DFT results

| Compound | Space group | Case | Method | Remark | Result |
|---|---|---|---|---|---|
| Cu_6 cluster on a 1T-PtSe2 monolayer | - | unreacted with the surface | rev-vdW-DF2 | the same calculation in r2SCAN+rVV10 missed its lab check | energy of the heaped or upright form less the flat-lying form 0.08 eV |
| silicon (100) surface in the 2×1 reconstruction with one hydrogen atom bonded to each dimer atom | - | surface Si atom (bonded to 3 Si, and to O of the adsorbate; 2.6 Å below the adsorbate-free surface's top heavy atom; one of 3 alike) beside reacted RuO4 (split into O2Ru (on Si) and 2 × O (on Si)), coverage 0.85 per nm² | r2SCAN ΔSCF on r2SCAN+rVV10 geometries | its lab check passed, but had no case like this; other products may be lower | core-level Si 2p3/2 binding energy (from the vacuum level of the adsorbate-free surface, calibrated to one measured line) 104.56 eV; core-level Si 2p3/2 binding-energy shift (relative to the substrate's own line) 0.71 eV; initial-state part of the Si 2p3/2 shift (relative to the substrate's own line) 0.48 eV; final-state (screening) part of the Si 2p3/2 shift (relative to the substrate's own line) 0.23 eV |
| polar orthorhombic HfO2 | Pca21, no. 29 | N at the O position, charge 0, spin 1/2, on the O site with 3 Hf at a mean 2.10 Å, about C1 symmetry, nucleus: O with 4 Hf at 2.13 to 2.24 Å, 2.78 Å from the atom with the most spin | HSE06 | the electron may be partly the host's own | principal ¹⁷O hyperfine value (smallest in size) -6.51 MHz; principal ¹⁷O hyperfine value (middle in size) -6.57 MHz; principal ¹⁷O hyperfine value (largest in size) -19.1 MHz; core-polarization part of the isotropic ¹⁷O hyperfine coupling 3.13 MHz |
| chlorine-covered germanium (001) 2×1 surface | - | neutral Sb atom on Ge's site, 1.28 nm² cell | rev-vdW-DF2//r2SCAN+rVV10 | r2SCAN+rVV10 missed its lab check | segregation energy from the ninth atomic layer to the second atomic layer (negative if favourable) -0.20 eV; segregation energy from the ninth atomic layer to the third atomic layer (between the dimer rows) (negative if favourable) -0.05 eV; segregation energy from the ninth atomic layer to the third atomic layer (under a dimer row) (negative if favourable) -0.20 eV; segregation energy from the ninth atomic layer to the fourth atomic layer (between the dimer rows) (negative if favourable) -0.12 eV; segregation energy from the ninth atomic layer to the fourth atomic layer (under a dimer row) (negative if favourable) -0.09 eV; segregation energy from the ninth atomic layer to the sixth atomic layer (negative if favourable) -0.09 eV |
| SiO2/Si(110) | - | Si atom (bonded to 4 Si at 2.33 to 2.38 Å; 3.8 Å from the defect's centre; 8.5 Å into the Si from the interface) at a Si vacancy (charge -1; spin moment 1 μB; 6.7 Å into the Si from the interface) in a stack | r2SCAN ΔSCF on HSE06 geometries | atoms' shifts narrowly missed their lab check; one small model of the interface; the mean of any spin-split line; the frozen core made Si's shifts 12% too large in test molecules | core-level Si 2p binding-energy shift (relative to the mean line inside the Si without the defect) -0.45 eV |
| gaseous [CuH]2 | - | - | PBE0-D3(BJ) | - | dipole moment 5.64 D; HOMO energy -6.16 eV; calculated HOMO-LUMO gap 3.23 eV; zero-point energy 34.1 kJ/mol; standard entropy at 298 K 281 J/(mol K); harmonic wavenumber of the strongest infrared band 1178 cm-1 |
| Cu(dmap)2 adsorbed on Al-terminated θ-CuAl2(001) precovered with 3.8 CH3 per nm² | - | 1.83 nm² cell, dmap: 1-dimethylamino-2-propoxide | rev-vdW-DF2 | this method missed its lab check on clean surfaces; the surface itself rearranges; the layer rearranges into a higher form than its reference, and a lower one may exist; the search may have missed a lower arrangement of the layer | adsorption energy (negative if bound) -4.56 eV |
| amorphous SiO2 with 4.1×10¹⁴ OH/cm² | - | reaction Ru(chd)(CO)3 → Ru(chd)(CO)2* + CO (Ru(chd)(CO)3 = tricarbonyl(1,3-cyclohexadiene)ruthenium) at a full inhibitor layer of (dimethylamino)trimethylsilane (bound by SiMe3(NMe2) + H* → SiC3H9* + C2H7N; 2.8 per nm²), 1.45 nm² cell | HSE06-D3(BJ)//r2SCAN+rVV10 | not checked against measurements; a product has no bond to the surface, and might desorb; one patch of a glass that a learned potential made; the slab has a lower form | reaction energy (from the separated reactants to the separated products) 1.52 eV |
| PF3 adlayer on the Ir(111) surface | - | 1.03 nm² cell | harmonic free energies on r2SCAN+rVV10//rev-vdW-DF2 | rough, and ignores reactions | equilibrium coverage (200 °C, under 10 Pa of PF3) 3.9 per nm²; equilibrium coverage (300 °C, under 10 Pa of PF3) 3.9 per nm²; equilibrium coverage (400 °C, under 10 Pa of PF3) 3.9 per nm² |
| reaction Ni(tmeda)Cl2* + SiCl3* → Ni(tmeda)Cl* + SiCl4* on Ni/Si-terminated NiSi(111) | - | tmeda: tetramethylethylenediamine | harmonic transition-state theory on rev-vdW-DF2 | this method missed its lab check on barriers; the path may rise further; only an estimate, as no saddle converged | log10 of the forward rate constant in s⁻¹ (200 °C, per site at unit coverages) 6.9; log10 of the forward rate constant in s⁻¹ (300 °C, per site at unit coverages) 7.7; log10 of the forward rate constant in s⁻¹ (400 °C, per site at unit coverages) 8.3; log10 of the backward rate constant in s⁻¹ (300 °C, per site at unit coverages) 3.6 |
| I41/amd TiO2 (anatase) as a freestanding (100) slab 8 cation layers thick | - | 2×1 cell, with 4 HF taken up on each face per 72 Å² cell | r2SCAN+rVV10 | not checked against measurements | surface stress along the cell's 7.55 Å edge (positive if tensile) 0.56 N/m; surface stress perpendicular to the cell's 7.55 Å edge (positive if tensile) 0.43 N/m; magnitude of the shear surface stress along the cell's 7.55 Å edge 0.00 N/m |
| Al2O3/Si(001) | - | model's 2 Si atoms bonded to three Si and one H in the Si in a stack | PBEsol on HSE06 geometries | atoms' shifts narrowly missed their lab check; one small model of the interface; the frozen core made Si's shifts 12% too large in test molecules | mean initial-state Si 2p binding-energy shift (relative to the mean line inside the Si) -0.21 eV; lowest initial-state Si 2p binding-energy shift (relative to the mean line inside the Si) -0.25 eV; highest initial-state Si 2p binding-energy shift (relative to the mean line inside the Si) -0.16 eV |